Calculated properties

| crystal | case | functional | remark | result |
|---|---|---|---|---|
| unmodified HfO2(-111) in the monoclinic phase | ordered monolayer of the carboxylic acid C13H10O2 (R-COOH → RCOO* + H*, R = biphenyl-4-yl, H* on a surface anion), molecules packed at 2.29 per nm², 1 to a cell | rev-vdW-DF2 | not checked against measurements | average reaction energy per adsorbate (uncoated surface and gas as reference, negative = favourable) -3.06 eV; SAM formation energy per area vs the unfunctionalized surface and gas-phase precursor (favorable when negative) -7.0 eV/nm² |
| bare Cu(111) | ordered monolayer of the phosphonic acid C6H7O3P (R-PO(OH)2 → RPO3H* + ½ H2, R = phenyl), 5.21 molecules per nm², 2 per cell | r²SCAN+rVV10 on rev-vdW-DF2 geometries | not checked against measurements | average reaction energy per adsorbate (uncoated surface and gas as reference, negative = favourable) -1.56 eV; substrate work function before coating 4.95 eV |
| bare Ru(0001) | ordered monolayer of the phosphonic acid C10H6F17O3P (R-PO(OH)2 → RPO3* + H2, R = 1H,1H,2H,2H-perfluorodecyl), 3.17 molecules per nm², 2 per cell | optB88-vdW on rev-vdW-DF2 geometries | not checked against measurements | average reaction energy per adsorbate (uncoated surface and gas as reference, negative = favourable) -3.10 eV |
| bare W(110) | ordered monolayer of the thiol C4H10S (R-SH → RS* + ½ H2, R = butyl), 4.72 molecules per nm², 1 per cell | optB88-vdW on rev-vdW-DF2 geometries | not checked against measurements | average reaction energy per adsorbate (uncoated surface and gas as reference, negative = favourable) -2.68 eV |
| bare (110)-oriented molybdenum surface | ordered monolayer of the thiol C10H5F17S (R-SH → RS* + ½ H2, R = 1H,1H,2H,2H-perfluorodecyl), molecules packed at 2.38 per nm², 1 to a cell | rev-vdW-DF2 | not checked against measurements | average reaction energy per adsorbate (uncoated surface and gas as reference, negative = favourable) -3.18 eV; SAM formation energy per area vs the unfunctionalized surface and gas-phase precursor (favorable when negative) -7.6 eV/nm²; substrate work function before coating 4.83 eV |
| bare α-Al2O3(0001) slab | ordered monolayer of the thiol C6H5F9S (R-SH → RS* + H*, R = 1H,1H,2H,2H-perfluorohexyl, H* on a surface anion), molecules packed at 3.41 per nm², 2 to a cell | r²SCAN+rVV10 on rev-vdW-DF2 geometries | not checked against measurements | average reaction energy per adsorbate (uncoated surface and gas as reference, negative = favourable) -2.21 eV |
| bare anatase TiO2(101) | ordered monolayer of the amine C12H27N (R-NH2 → RNH2*, R = dodecyl), 3.45 molecules per nm², 2 per cell | r²SCAN+rVV10 on rev-vdW-DF2 geometries | not checked against measurements | average reaction energy per adsorbate (uncoated surface and gas as reference, negative = favourable) -2.18 eV |
| pristine (111) face of Cu2O | ordered monolayer of the phosphonic acid C4H11O3P (R-PO(OH)2 → RPO3H* + H*, R = butyl, H* on a surface anion), molecules packed at 4.84 per nm², 3 to a cell | optB88-vdW on rev-vdW-DF2 geometries | not checked against measurements; a non-stoichiometric surface may be more stable; not every molecule is bonded to the surface; protons moved, so the layer isn't quite the equation's product; includes a rearrangement of the surface | average reaction energy per adsorbate (uncoated surface and gas as reference, negative = favourable) -2.48 eV |
| bare TiN(100) | ordered monolayer of the carboxylic acid C7H6O2 (R-COOH → RCOO* + ½ H2, R = phenyl), 4.48 molecules per nm², 2 per cell | BEEF-vdW on rev-vdW-DF2 geometries | not checked against measurements | average reaction energy per adsorbate (uncoated surface and gas as reference, negative = favourable) -2.29 eV; substrate work function before coating 3.14 eV |
| β-Si3N4(0001) terminated with 6.0 OH nm⁻² and 6.0 NH nm⁻² | ordered monolayer of the silanetriol C6H8O3Si (O-H* + R-Si(OH)3 → O-Si(OH)2R* + H2O, R = phenyl), molecules packed at 2 per nm², 1 to a cell | BEEF-vdW on rev-vdW-DF2 geometries | not checked against measurements; the silanes aren't cross-linked | average reaction energy per adsorbate (uncoated surface and gas as reference, negative = favourable) -0.94 eV |
| bare (111)-oriented rhodium surface | ordered monolayer of the thiol C4H10S (R-SH → RS* + ½ H2, R = butyl), molecules packed at 5.36 per nm², 1 to a cell | BEEF-vdW on rev-vdW-DF2 geometries | not checked against measurements | average reaction energy per adsorbate (uncoated surface and gas as reference, negative = favourable) -1.67 eV; substrate work function before coating 5.36 eV |
| Ge(100)-(2×1):H with one H per dimer Ge | ordered monolayer of the alkyne C10H18 (Ge-H* + R-C≡CH → Ge-CH=CHR*, R = octyl), molecules packed at 3.13 per nm², 1 to a cell | rev-vdW-DF2 | not checked against measurements | average reaction energy per adsorbate (uncoated surface and gas as reference, negative = favourable) -2.49 eV; SAM formation energy per area vs the unfunctionalized surface and gas-phase precursor (favorable when negative) -7.8 eV/nm² |
| bare monoclinic ZrO2(-111) | ordered monolayer of the thiol C10H5F17S (R-SH → RS* + H*, R = 1H,1H,2H,2H-perfluorodecyl, H* on a surface anion), 2.25 molecules per nm², 1 per cell | BEEF-vdW on rev-vdW-DF2 geometries | not checked against measurements | average reaction energy per adsorbate (uncoated surface and gas as reference, negative = favourable) -1.70 eV |
| bare (111)-oriented nickel surface | ordered monolayer of the thiol C4H10S (R-SH → RS* + ½ H2, R = butyl), molecules packed at 3.85 per nm², 1 to a cell | rev-vdW-DF2 | not checked against measurements | average reaction energy per adsorbate (uncoated surface and gas as reference, negative = favourable) -1.93 eV; SAM formation energy per area vs the unfunctionalized surface and gas-phase precursor (favorable when negative) -7.4 eV/nm²; substrate work function before coating 5.37 eV |
| bare Co(0001) | ordered monolayer of the carboxylic acid C7H6O2 (R-COOH → RCOO* + ½ H2, R = phenyl), 4.76 molecules per nm², 2 per cell | BEEF-vdW on rev-vdW-DF2 geometries | not checked against measurements | average reaction energy per adsorbate (uncoated surface and gas as reference, negative = favourable) -1.06 eV; substrate work function before coating 5.14 eV |